Calculated properties

HSE06 gives gallium vacancy near the heterointerface of pseudomorphic Al0.25Ga0.75N grown on GaN(0001) (depth 3.6 Å in GaN, interface 1 = Ga-polar (0001) GaN meeting Al0.25Ga0.75N, 4 N nearest neighbours) (remark: one site in one model; a metastable level; a broken-symmetry spin state; this method missed its lab check) a (+1/0) charge transition level above the VBM of GaN of 0.72 eV, a (+1/0) charge transition level below the CBM of GaN of 2.49 eV, a (+1/0) charge transition level above the VBM of Al0.25Ga0.75N of 0.96 eV and a (+1/0) charge transition level below the CBM of Al0.25Ga0.75N of 2.75 eV. r2SCAN gives an O vacancy with added NH near the interface of Al2SiO5 on GaN(0001) (0.8 Å into the amorphous Al2SiO5 from interface 1, the Ga face, (0001), of GaN against Al2SiO5) (remark: one site in one model; a metastable level in HSE06; the same calculation in HSE06 missed its lab check) a (+2/+1) charge transition level above the VBM of GaN of 0.85 eV and a (+1/0) charge transition level above the VBM of GaN of 0.24 eV.